Relaxed structures from a DFT study of a Si vacancy near the interface of Si3N4 on Si(111)

They can include metastable forms and reference structures, such as a clean host or a free molecule. Learned potentials proposed many of the starting structures, and made any amorphous part.

A periodic cell (H25N83Si171, charge +1, net moment 1 μB), relaxed in HSE06:
279
Lattice="11.5491 0 0 0 13.3358 0 -0.9832 0.6514 26.3475" pbc="T T T"
Si 1.606 3.397 0.492
Si 7.423 6.505 0.452
Si 11.13 6.687 0.479
Si 3.606 6.934 0.581
Si 11.224 0.322 0.729
Si 5.276 3.607 0.693
Si 1.78 10.186 0.668
Si 5.692 10.22 0.715
Si 3.491 0.197 0.762
Si 9.32 10.247 0.936
Si 9.35 3.387 0.994
Si 7.486 0.2 1.152
Si 1.635 5.697 1.2
Si 11.313 9.007 1.277
Si 7.474 8.86 1.393
Si 5.437 5.765 1.534
Si 3.686 9.119 1.474
Si 1.576 12.407 1.496
Si 3.484 2.393 1.567
Si 7.262 2.493 1.617
Si 9.312 5.664 1.603
Si 5.464 12.418 1.558
Si 11.329 2.419 1.725
Si 9.431 12.437 1.806
Si 1.668 5.716 3.692
Si 11.324 9.041 3.733
Si 7.447 9.008 3.798
Si 3.638 9.099 3.846
Si 3.559 2.413 3.921
Si 5.512 5.767 3.907
Si 1.636 12.424 3.877
Si 5.485 12.439 3.906
Si 7.386 2.444 3.965
Si 11.311 2.405 4.042
Si 9.337 5.726 3.956
Si 9.429 12.42 4.092
Si 1.695 7.939 4.553
Si 9.394 7.974 4.624
Si 7.424 11.277 4.614
Si 5.482 1.315 4.739
Si 3.567 4.64 4.655
Si 11.312 4.653 4.677
Si 5.524 7.981 4.687
Si 11.336 11.24 4.704
Si 3.575 11.323 4.67
Si 1.679 1.281 4.768
Si 9.334 1.332 4.772
Si 7.402 4.638 4.772
Si 1.7 7.957 6.948
Si 5.518 7.993 7.04
Si 9.376 7.977 6.987
Si -0.225 11.31 7.05
Si 7.419 11.317 6.993
Si 3.601 11.365 7.038
Si 1.691 1.308 7.122
Si 5.515 1.327 7.102
Si 9.348 1.315 7.128
Si -0.259 4.642 7.05
Si 3.591 4.625 7.052
Si 7.418 4.625 7.139
Si 1.704 10.195 7.75
Si 9.357 10.21 7.729
Si 3.607 6.843 7.807
Si -0.238 6.873 7.758
Si 7.438 6.874 7.804
Si 5.505 10.225 7.82
Si -0.247 0.216 7.882
Si 3.621 0.239 7.943
Si 1.656 3.541 7.875
Si 9.366 3.522 7.921
Si 7.413 13.525 7.901
Si 5.49 3.517 7.976
Si -0.248 6.882 10.099
Si 7.435 6.877 10.147
Si 1.714 10.231 10.075
Si 9.364 10.228 10.055
Si 3.631 6.82 10.172
Si 5.509 10.233 10.182
Si -0.22 0.262 10.264
Si 3.644 0.293 10.333
Si 9.356 3.497 10.311
Si 1.645 3.569 10.254
Si 7.419 13.529 10.3
Si 5.521 3.506 10.412
Si -0.236 9.132 10.729
Si 3.577 9.055 10.847
Si 9.365 5.774 10.884
Si 7.46 9.107 10.859
Si 1.733 12.447 10.938
Si 9.398 12.413 10.905
Si 1.655 5.816 10.97
Si 5.569 5.763 11.09
Si -0.24 2.485 11.199
Si 5.495 12.401 11.154
Si 7.464 2.372 11.257
Si 3.504 2.528 11.259
N 3.204 2.767 13.03
Si -0.212 9.158 13.015
Si 9.37 5.831 13.202
Si 7.424 9.036 13.175
Si 3.503 9.055 13.159
Si 9.447 12.351 13.222
Si 1.74 5.841 13.34
Si 1.841 12.608 13.279
Si 5.582 5.654 13.507
Si 5.487 12.265 13.574
Si 7.557 2.298 13.745
Si -0.121 2.579 13.675
Si 3.555 4.352 13.802
Si 9.428 8.079 13.887
Si -0.078 11.36 13.908
Si 2.101 1.648 13.981
Si 5.429 8.046 14.019
Si 7.532 11.203 14.044
Si 1.561 8.082 14.088
Si -0.253 5.041 14.226
Si 3.453 11.127 14.197
Si 9.656 1.051 14.341
Si 7.646 4.656 14.342
Si 5.559 1.099 14.404
N 3.309 3.909 15.548
H 7.705 11.019 15.518
H 2.297 4.046 15.648
N 9.712 8.228 15.608
N 5.41 8.678 15.63
N 0.198 11.216 15.639
N -0.531 5.862 15.849
N 1.07 8.42 15.814
N 3.039 10.45 15.825
N 9.918 13.556 15.897
N 4.792 1.143 16.046
N 8.065 4.858 16.044
H 9.411 9.121 15.984
Si 3.324 2.047 16.115
H 6.187 8.368 16.207
Si -0.4 7.619 16.331
Si 1.367 10.1 16.333
H 7.992 1.993 16.435
H -0.396 3.133 16.605
Si 4.337 9.568 16.633
N 7.051 2.288 16.658
Si 9.696 5.026 16.656
Si -0.488 12.394 16.691
N 10.204 3.378 16.846
Si 7.066 3.94 17.2
Si 3.924 4.308 17.227
Si 8.844 13.272 17.225
Si 5.981 1.135 17.347
N 5.524 4.484 17.342
N 7.101 13.007 17.256
H 3.229 7.648 17.488
H 8.219 7.891 17.541
H 1.927 5.526 17.64
H 3.548 12.387 17.589
N 3.165 2.748 17.711
N 5.259 10.557 17.688
N 9.764 11.88 17.71
N 0.761 13.066 17.701
N 3.675 8.507 17.788
N 2.865 5.435 18.007
N 1.005 10.408 18.028
Si 6.644 11.503 18.041
H 0.542 0.646 18.073
N 10.869 8.149 18.059
N 9.577 5.812 18.178
Si 9.622 2.725 18.31
N 9.342 1.051 18.42
Si 9.297 7.442 18.414
N 7.883 10.362 18.536
N 3.259 12.132 18.525
N 8.127 3.618 18.602
Si 1.594 11.931 18.715
N 5.102 1.421 18.958
H 10.041 5.359 18.956
Si 0.108 9.339 19.05
H 0.133 3.51 19.175
Si 4.49 11.141 19.195
Si 9.275 11.2 19.17
Si 3.701 2.503 19.345
Si 4.447 8.367 19.297
N -0.632 2.908 19.443
N 6.139 8.109 19.36
H 7.295 1.052 19.511
N 5.913 12.076 19.473
Si 3.043 5.551 19.717
Si 7.356 9.247 19.674
Si 8.657 0.663 19.94
H 1.678 1.483 19.94
N 8.481 7.771 20
N 10.363 10.137 20.026
N 3.694 7.095 20.105
Si 5.574 13.593 20.147
N 4.035 4.121 20.17
Si 7.764 4.178 20.151
N 6.566 5.41 20.235
N 4.147 9.794 20.269
N 8.603 12.326 20.319
N 2.416 1.972 20.439
N 1.204 8.994 20.356
N 1.516 11.956 20.444
N 1.518 6.098 20.528
Si 6.827 7.004 20.463
Si 2.212 7.673 20.829
H 9.074 7.878 20.829
N 9.253 4.529 20.922
Si 10.347 3.16 21.024
N 9.133 1.825 21.133
N 6.747 3.24 21.202
Si 5.47 4.397 21.173
N 7.209 9.925 21.21
N 4.373 12.934 21.239
Si 1.368 10.476 21.377
N 6.549 0.669 21.546
Si 2.775 12.496 21.614
Si 7.749 11.533 21.715
N 0.323 3.912 21.777
Si 10.223 10.084 21.8
Si 0.653 5.571 21.903
Si 7.584 1.972 21.963
Si 3.776 9.635 22.035
N 6.528 7.344 22.133
Si 2.066 1.97 22.18
N 2.751 10.924 22.336
N 2.742 8.24 22.373
Si 9.412 5.038 22.516
N 10.699 6.197 22.53
Si 6.609 8.968 22.544
N 0.159 10.423 22.528
N 9.129 11.156 22.601
Si 5.487 13.136 22.551
N 2.424 13.688 22.733
N 5.165 4.979 22.827
N 9.611 8.688 22.763
N 6.535 11.894 22.989
H 2.6 5.484 23.091
N 5.088 9.548 23.062
N 0.601 1.927 23.181
N 3.322 2.701 23.219
N 8.044 5.501 23.32
N 1.682 5.884 23.273
N 9.936 3.591 23.365
Si 6.444 6.098 23.377
Si 0.089 3.526 23.483
N 7.795 1.908 23.657
Si 10.479 7.467 23.664
Si 1.972 7.537 23.778
Si 8.909 9.916 23.795
Si 3.289 1.085 24.005
Si 4.38 3.856 23.983
N 4.953 13.909 23.987
N 0.424 8.198 24.134
N 7.289 9.535 24.074
Si 5.95 10.658 24.065
Si 0.191 9.934 24.189
Si 6.342 1.528 24.553
Si 9.115 2.666 24.578
Si 0.585 1.719 24.892
N 5.581 2.984 24.86
N 10.171 10.153 24.913
Si 8.343 5.701 25.004
H 3.893 7.972 24.978
H 2.027 11.173 24.982
N 6.719 6.445 25.145
N 9.672 6.872 25.14
N 0.616 3.498 25.155
H 6.254 3.656 25.223
N 2.952 7.656 25.181
H 4.948 12.257 25.211
N 10.348 1.476 25.346
H 3.37 5.574 25.312
N 1.129 10.82 25.281
H 10.132 11.074 25.33
N 2.163 1.004 25.368
N 3.877 4.7 25.377
N 5.069 11.258 25.375
N 8.546 4.035 25.589
H 7.655 13.339 25.61
H 8.152 11.283 25.843
N 7.053 0.775 25.862

A periodic cell (H25N83Si171), relaxed in HSE06:
279
Lattice="11.5491 0 0 0 13.3358 0 -0.9832 0.6514 26.3475" pbc="T T T"
Si 7.423 6.504 0.449
Si 1.607 3.397 0.493
Si 11.13 6.687 0.477
Si 3.605 6.934 0.574
Si 11.228 0.324 0.73
Si 5.276 3.605 0.693
Si 1.78 10.187 0.667
Si 5.691 10.22 0.717
Si 3.492 0.198 0.763
Si 9.319 10.248 0.938
Si 9.347 3.389 0.999
Si 7.488 0.201 1.152
Si 1.634 5.698 1.201
Si 11.312 9.007 1.278
Si 7.472 8.86 1.396
Si 5.435 5.765 1.532
Si 3.685 9.118 1.474
Si 1.577 12.408 1.499
Si 3.483 2.394 1.572
Si 7.259 2.492 1.621
Si 9.31 5.666 1.604
Si 5.465 12.419 1.56
Si 11.328 2.42 1.729
Si 9.432 12.439 1.808
Si 1.663 5.719 3.694
Si 11.32 9.044 3.734
Si 7.442 9.011 3.802
Si 3.633 9.102 3.849
Si 3.555 2.415 3.926
Si 5.505 5.77 3.906
Si 1.633 12.427 3.88
Si 5.481 12.442 3.909
Si 7.379 2.445 3.969
Si 11.306 2.408 4.046
Si 9.327 5.731 3.955
Si 9.425 12.422 4.094
Si 1.689 7.942 4.558
Si 9.39 7.978 4.629
Si 7.419 11.28 4.62
Si 5.476 1.317 4.748
Si 3.561 4.643 4.66
Si 11.301 4.658 4.675
Si 5.518 7.984 4.692
Si 11.331 11.243 4.708
Si 3.57 11.327 4.677
Si 1.674 1.283 4.776
Si 9.329 1.334 4.778
Si 7.393 4.64 4.775
Si 11.27 4.65 7.045
Si 1.691 7.961 6.954
Si 5.509 7.997 7.047
Si 9.37 7.982 6.991
Si 7.411 11.321 7
Si 3.593 11.373 7.047
Si 1.685 1.313 7.131
Si 5.505 1.33 7.112
Si 9.339 1.318 7.134
Si 3.58 4.629 7.057
Si 7.402 4.627 7.143
Si -0.231 11.315 7.054
Si 9.35 10.215 7.734
Si 3.596 6.847 7.815
Si -0.246 6.876 7.77
Si 7.432 6.878 7.803
Si 1.696 10.199 7.757
Si 5.497 10.23 7.83
Si -0.255 0.22 7.89
Si 9.35 3.527 7.926
Si 1.633 3.553 7.866
Si 7.404 13.529 7.912
Si 3.614 0.245 7.966
Si 5.475 3.519 7.993
Si -0.254 6.883 10.114
Si 7.427 6.88 10.143
Si 1.706 10.238 10.082
Si 9.356 10.233 10.059
Si 1.599 3.594 10.235
Si 3.619 6.822 10.179
Si 5.498 10.242 10.192
Si -0.228 0.269 10.271
Si 9.332 3.501 10.316
Si 7.409 13.533 10.313
Si 3.633 0.312 10.363
Si 5.492 3.51 10.434
Si -0.245 9.136 10.733
Si 9.352 5.777 10.894
Si 3.568 9.058 10.852
Si 7.452 9.109 10.858
Si 9.391 12.417 10.91
Si 1.647 5.824 11.003
Si 1.725 12.451 10.951
Si 5.563 5.774 11.09
Si -0.266 2.491 11.205
Si 5.492 12.405 11.185
Si 7.446 2.373 11.279
Si 3.434 2.572 11.26
N 3.03 2.86 12.978
Si -0.22 9.162 13.018
Si 9.354 5.813 13.215
Si 7.426 9.008 13.172
Si 3.493 9.056 13.163
Si 9.455 12.348 13.228
Si 1.845 12.639 13.29
Si 1.73 5.839 13.383
Si 5.54 5.641 13.494
H 4.63 1.684 13.559
Si 5.54 12.205 13.608
Si -0.15 2.586 13.68
Si 7.579 2.274 13.778
Si 3.51 4.34 13.893
Si 9.425 8.061 13.883
Si -0.065 11.365 13.902
Si 2.055 1.701 14.002
Si 5.423 8.03 14.008
Si 1.548 8.081 14.087
Si 7.57 11.152 14.053
Si -0.266 5.037 14.232
Si 3.458 11.132 14.197
Si 9.657 1.054 14.341
Si 7.616 4.647 14.351
Si 5.601 1.034 14.45
N 3.553 3.813 15.52
H 7.758 10.969 15.526
N 9.703 8.233 15.605
N 5.404 8.667 15.621
N 0.195 11.212 15.636
N -0.559 5.87 15.846
N 1.059 8.423 15.813
N 3.038 10.447 15.822
N 9.924 13.554 15.897
H 9.415 9.138 15.963
N 4.785 1.086 16.057
Si 3.372 2.14 16.06
N 8.04 4.859 16.053
H 6.163 8.329 16.206
Si -0.409 7.617 16.327
Si 1.365 10.099 16.33
H 7.958 2.012 16.443
H -0.385 3.179 16.616
Si 4.338 9.565 16.625
N 7.022 2.303 16.692
Si 9.672 5.032 16.651
Si -0.484 12.395 16.688
N 10.201 3.388 16.834
Si 7.038 3.957 17.235
Si 3.942 4.306 17.153
Si 8.848 13.274 17.224
Si 5.957 1.129 17.35
N 7.108 13.006 17.255
N 5.53 4.535 17.475
H 3.24 7.637 17.484
H 8.21 7.902 17.543
H 1.923 5.437 17.611
H 3.56 12.433 17.609
N 3.185 2.746 17.703
N 5.265 10.553 17.682
N 9.771 11.882 17.712
N 0.772 13.054 17.693
N 3.678 8.503 17.781
H 0.657 0.679 17.982
N 2.871 5.433 17.966
N 1.006 10.409 18.028
Si 6.649 11.504 18.036
N 10.863 8.153 18.059
N 9.562 5.819 18.175
Si 9.623 2.731 18.298
N 9.347 1.056 18.416
Si 9.291 7.449 18.409
N 7.888 10.365 18.539
N 3.265 12.132 18.53
N 8.139 3.621 18.612
Si 1.601 11.93 18.712
H 10.047 5.371 18.942
N 5.108 1.412 18.969
Si 0.109 9.338 19.047
H 0.149 3.503 19.152
Si 4.496 11.135 19.186
Si 9.28 11.204 19.17
Si 3.71 2.512 19.32
Si 4.449 8.362 19.287
N -0.624 2.914 19.425
N 6.143 8.111 19.362
H 7.303 1.06 19.52
N 5.918 12.07 19.473
Si 3.054 5.541 19.674
Si 7.359 9.251 19.676
Si 8.665 0.669 19.935
H 1.674 1.508 19.932
N 8.482 7.777 20.002
N 10.367 10.139 20.028
N 3.698 7.087 20.089
N 4.032 4.121 20.181
Si 7.767 4.176 20.155
Si 5.576 13.588 20.15
N 6.578 5.412 20.259
N 4.149 9.79 20.263
N 8.612 12.331 20.321
N 2.427 1.968 20.436
N 1.206 8.988 20.354
N 1.522 11.95 20.445
N 1.522 6.091 20.509
Si 6.832 7.007 20.464
Si 2.218 7.661 20.814
H 9.079 7.882 20.827
N 9.257 4.526 20.928
Si 10.355 3.165 21.001
N 9.147 1.827 21.134
N 6.748 3.236 21.205
Si 5.466 4.395 21.169
N 7.213 9.931 21.213
N 4.381 12.929 21.25
Si 1.372 10.47 21.373
N 6.561 0.661 21.551
Si 2.78 12.49 21.613
Si 7.754 11.54 21.714
N 0.317 3.911 21.772
Si 10.227 10.086 21.798
Si 0.657 5.569 21.884
Si 7.592 1.972 21.96
Si 3.78 9.63 22.027
N 6.532 7.349 22.135
Si 2.079 1.964 22.171
N 2.753 10.916 22.336
N 2.75 8.23 22.362
Si 9.419 5.035 22.519
N 10.705 6.197 22.525
Si 6.612 8.971 22.544
N 0.163 10.421 22.527
N 9.133 11.157 22.603
Si 5.495 13.134 22.556
N 2.429 13.681 22.737
N 5.169 4.978 22.831
N 9.615 8.689 22.764
N 6.543 11.894 22.998
H 2.606 5.485 23.065
N 5.09 9.55 23.061
N 0.614 1.931 23.181
N 3.33 2.697 23.22
N 8.049 5.502 23.321
N 1.687 5.877 23.259
N 9.944 3.606 23.39
Si 6.448 6.097 23.371
Si 0.096 3.529 23.48
N 7.803 1.911 23.658
Si 10.483 7.465 23.659
Si 1.977 7.532 23.765
Si 8.911 9.915 23.794
Si 3.295 1.084 24.005
Si 4.386 3.855 23.982
N 4.96 13.908 23.993
N 0.43 8.194 24.131
N 7.292 9.534 24.077
Si 5.952 10.657 24.066
Si 0.194 9.93 24.186
Si 6.349 1.53 24.551
Si 9.12 2.671 24.583
Si 0.594 1.724 24.891
N 5.588 2.986 24.863
N 10.175 10.15 24.914
Si 8.344 5.702 25.002
H 3.898 7.953 24.972
H 2.028 11.171 24.982
N 6.721 6.446 25.144
N 9.676 6.871 25.139
N 0.626 3.5 25.157
H 6.263 3.659 25.219
N 2.951 7.651 25.175
H 4.95 12.255 25.211
H 3.361 5.563 25.312
N 1.13 10.818 25.281
H 10.137 11.071 25.33
N 2.168 1.004 25.371
N 10.355 1.48 25.35
N 3.877 4.694 25.378
N 5.071 11.256 25.378
N 8.539 4.037 25.597
H 7.66 13.342 25.611
H 8.152 11.282 25.845
N 7.059 0.779 25.863

A periodic cell (H25N83Si171, charge -1, net moment 1 μB), relaxed in HSE06:
279
Lattice="11.5491 0 0 0 13.3358 0 -0.9832 0.6514 26.3475" pbc="T T T"
Si 1.606 3.385 0.498
Si 7.425 6.492 0.463
Si 11.132 6.674 0.483
Si 3.603 6.919 0.571
Si 11.228 0.313 0.73
Si 5.271 3.593 0.699
Si 1.776 10.177 0.665
Si 5.687 10.207 0.714
Si 3.491 0.186 0.763
Si 9.314 10.231 0.935
Si 9.341 3.378 1.008
Si 7.483 0.187 1.15
Si 1.633 5.679 1.208
Si 11.308 8.991 1.281
Si 7.466 8.846 1.4
Si 5.429 5.751 1.538
Si 3.68 9.101 1.467
Si 1.574 12.397 1.501
Si 3.478 2.38 1.58
Si 7.25 2.478 1.624
Si 9.313 5.65 1.623
Si 5.46 12.405 1.561
Si 11.322 2.408 1.734
Si 9.428 12.423 1.802
Si 1.653 5.681 3.701
Si 11.307 9.011 3.733
Si 7.427 8.981 3.805
Si 3.619 9.072 3.84
Si 3.537 2.388 3.933
Si 5.484 5.741 3.912
Si 1.619 12.406 3.884
Si 5.463 12.419 3.91
Si 7.354 2.421 3.971
Si 9.324 5.692 3.986
Si 11.292 2.38 4.051
Si 9.407 12.395 4.085
Si 1.678 7.902 4.546
Si 9.376 7.945 4.635
Si 7.401 11.252 4.614
Si 3.545 4.609 4.685
Si 11.307 4.618 4.718
Si 5.5 7.954 4.693
Si 11.314 11.214 4.695
Si 3.553 11.294 4.668
Si 1.656 1.262 4.793
Si 5.454 1.292 4.762
Si 9.306 1.308 4.767
Si 7.366 4.613 4.787
Si 1.675 7.903 6.935
Si 9.35 7.937 6.996
Si 5.485 7.96 7.047
Si -0.258 11.276 7.036
Si 3.564 11.336 7.032
Si 7.383 11.287 6.992
Si 5.455 1.298 7.128
Si 9.303 1.286 7.116
Si -0.256 4.586 7.106
Si 3.561 4.58 7.09
Si 1.669 1.28 7.15
Si 7.348 4.586 7.156
Si 1.669 10.137 7.708
Si 9.324 10.178 7.721
Si -0.261 6.83 7.77
Si 3.578 6.805 7.826
Si 7.404 6.839 7.809
Si 5.466 10.194 7.815
Si 9.312 3.502 7.892
Si -0.292 13.523 7.861
Si 7.366 13.499 7.895
Si 1.665 3.488 8.002
Si 3.576 13.526 7.987
Si 5.428 3.471 8.066
Si 1.661 10.164 10.019
Si 9.316 10.203 10.044
Si -0.272 6.843 10.111
Si 3.6 6.782 10.195
Si 7.386 6.846 10.151
Si 5.458 10.216 10.175
Si -0.28 13.561 10.23
Si 9.267 3.485 10.257
Si 7.348 13.499 10.29
Si 3.555 0.369 10.37
Si 1.654 3.517 10.43
Si 5.343 3.446 10.55
Si -0.29 9.095 10.713
Si 3.532 9.027 10.833
Si 7.412 9.085 10.84
Si 1.688 12.374 10.812
Si 9.325 5.749 10.872
Si 9.335 12.392 10.889
Si 1.627 5.795 11.03
Si -0.354 2.471 11.123
Si 5.538 5.738 11.132
Si 5.389 12.398 11.104
Si 7.374 2.364 11.202
Si 3.357 2.548 11.862
Si -0.283 9.077 13
Si 3.47 9.047 13.146
Si 1.641 12.409 13.122
Si 9.361 5.796 13.192
Si 7.399 9.075 13.155
Si 9.367 12.349 13.21
Si 1.804 5.814 13.398
Si -0.24 2.577 13.528
Si 5.389 12.292 13.518
Si 1.832 1.397 13.605
Si 7.526 2.304 13.647
Si 5.586 5.751 13.55
Si 3.678 4.365 13.842
Si 9.367 8.037 13.874
Si -0.216 11.246 13.879
Si 5.432 8.098 14.001
Si 7.442 11.242 14.016
Si 1.526 8.062 14.073
Si 3.371 11.129 14.149
Si -0.228 5.045 14.191
Si 5.463 1.146 14.346
Si 9.61 1.062 14.304
Si 7.628 4.662 14.331
N 2.219 1.343 15.326
N 3.599 3.782 15.494
H 7.612 11.056 15.489
N 9.68 8.219 15.595
N 5.402 8.758 15.605
N 0.142 11.207 15.611
H 2.037 0.428 15.722
H 7.199 2.102 15.804
N -0.536 5.875 15.813
N 1.042 8.436 15.797
N 3.001 10.481 15.809
N 9.897 13.585 15.87
N 8.091 4.818 16.026
H 9.389 9.122 15.954
N 4.885 1.161 16.052
Si 3.45 2.175 16.141
H 6.183 8.459 16.182
Si -0.417 7.617 16.303
Si 1.33 10.114 16.308
Si 9.716 5.019 16.62
Si 4.314 9.611 16.613
H -0.31 3.191 16.652
Si -0.53 12.408 16.654
N 7.223 2.235 16.813
N 10.268 3.397 16.837
Si 4.016 4.338 17.125
Si 7.11 3.933 17.233
Si 8.82 13.358 17.209
N 7.102 13.002 17.285
Si 6.012 1.137 17.373
N 5.609 4.561 17.426
H 3.246 7.66 17.468
H 8.192 7.894 17.537
H 1.994 5.456 17.574
H 3.562 12.424 17.602
N 3.27 2.803 17.743
N 5.248 10.579 17.686
N 9.736 11.92 17.689
N 0.762 13.035 17.653
N 3.678 8.528 17.768
H 0.721 0.684 17.871
N 2.937 5.467 17.943
N 10.854 8.161 18.042
N 0.997 10.413 18.015
Si 6.648 11.507 18.044
N 9.579 5.82 18.143
Si 9.634 2.728 18.271
N 9.402 1.053 18.443
Si 9.288 7.445 18.386
N 7.886 10.366 18.534
N 3.258 12.153 18.53
N 8.167 3.631 18.633
Si 1.589 11.934 18.694
H 10.098 5.385 18.896
N 5.15 1.427 18.985
Si 0.102 9.342 19.032
H 0.151 3.533 19.139
Si 9.278 11.223 19.146
Si 4.489 11.154 19.191
Si 3.764 2.546 19.345
Si 4.453 8.383 19.272
N -0.612 2.931 19.413
N 6.146 8.12 19.363
H 7.341 1.074 19.542
N 5.923 12.066 19.492
Si 3.084 5.558 19.658
Si 7.37 9.253 19.672
Si 8.705 0.674 19.943
H 1.686 1.599 19.908
N 8.487 7.775 19.99
N 10.364 10.151 20.014
N 3.706 7.108 20.081
N 4.067 4.148 20.193
Si 7.789 4.186 20.166
Si 5.595 13.59 20.159
N 6.598 5.419 20.269
N 1.202 8.992 20.342
N 4.146 9.802 20.259
N 8.618 12.334 20.322
N 2.458 1.99 20.44
N 1.522 11.955 20.433
N 1.538 6.09 20.498
Si 6.838 7.016 20.462
Si 2.22 7.669 20.801
H 9.091 7.876 20.81
N 9.275 4.531 20.94
Si 10.372 3.172 20.984
N 9.174 1.83 21.152
N 6.77 3.245 21.219
Si 5.492 4.408 21.185
N 7.22 9.93 21.211
N 4.386 12.942 21.251
Si 1.371 10.476 21.36
N 6.572 0.667 21.561
Si 2.782 12.499 21.604
Si 7.757 11.543 21.707
N 0.326 3.913 21.774
Si 10.226 10.091 21.786
Si 0.67 5.57 21.875
Si 7.612 1.974 21.965
Si 3.779 9.636 22.02
N 6.539 7.351 22.137
Si 2.09 1.971 22.169
N 2.752 10.924 22.326
N 2.749 8.237 22.354
Si 9.435 5.036 22.529
N -0.829 6.201 22.525
Si 6.614 8.975 22.538
N 0.164 10.423 22.517
N 9.134 11.158 22.6
Si 5.5 13.139 22.558
N 2.434 13.686 22.733
N 5.183 4.985 22.843
N 9.62 8.689 22.759
N 6.544 11.893 22.995
H 2.621 5.494 23.055
N 5.09 9.553 23.054
N 0.624 1.935 23.181
N 3.341 2.698 23.223
N 8.061 5.508 23.327
N 1.699 5.879 23.25
N 9.958 3.622 23.415
Si 6.461 6.104 23.379
Si 0.106 3.532 23.483
N 7.816 1.911 23.665
Si 10.49 7.468 23.658
Si 1.982 7.534 23.758
Si 8.913 9.915 23.787
Si 3.299 1.083 24.004
Si 4.397 3.855 23.987
N 4.965 13.91 23.996
N 0.437 8.198 24.126
N 7.293 9.534 24.072
Si 5.953 10.657 24.061
Si 0.195 9.933 24.177
Si 6.358 1.531 24.552
Si 9.13 2.675 24.591
Si 0.601 1.722 24.89
N 5.601 2.988 24.862
N 10.176 10.146 24.907
Si 8.353 5.699 25.01
H 3.905 7.934 24.975
H 2.025 11.175 24.983
N 9.685 6.867 25.14
N 0.638 3.496 25.161
H 6.278 3.66 25.218
N 6.731 6.444 25.154
N 2.953 7.642 25.17
H 4.956 12.252 25.216
H 3.35 5.546 25.317
N 1.126 10.82 25.277
H 10.137 11.061 25.335
N 2.172 0.997 25.369
N 10.363 1.478 25.352
N 3.876 4.684 25.383
N 5.072 11.251 25.376
N 8.538 4.034 25.606
H 7.66 13.334 25.611
H 8.147 11.261 25.841
N 7.058 0.77 25.862
